| Formula | Symmetry | Functional | Electrons per atom (filled shells, Np 5f) | Band centre from the valence band top (filled shells, Np 5f) [eV] | Electrons per atom (filled shells, O 2p) | Band centre from the valence band top (filled shells, O 2p) [eV] |
|---|---|---|---|---|---|---|
| Ba₂YNpO₆ | C2/m | r2SCAN+U | 3.6 | -1.77 | 4.9 | -2.93 |